Within r2SCAN + one-dimensional multiphonon theory with HSE06 coupling, magnesium replacing hafnium neighboring hydrogen at an interstitial site (Mg_{Hf}–H_{i}) in ordered Hf0.5Zr0.5O2 [Pc] (total spin moment of 1 μB in the 0 charge state and 0 μB in the -1 charge state, with a metastable structure in the -1 charge state) (remark: one charge is never the lowest (negative U); the host also self-traps holes; from an extrapolated curve; near or past the s-wave limit, so it only shows fast capture; such values missed their lab check badly, and real capture can be far faster) is found to have a hole capture cross section by direct multiphonon emission at 300 K for the defect in charge state -1 of 1e-14 cm². the Pd-doped (10-11)[1-210] symmetric tilt GB in hcp Ru (one impurity atom per 0.66 nm²) was studied in DFT (r2SCAN) (remark: this method missed its lab check), where its min E_seg vs. substitutional solute in bulk Ru (E_seg < 0: segregation favored) equals -0.14 eV.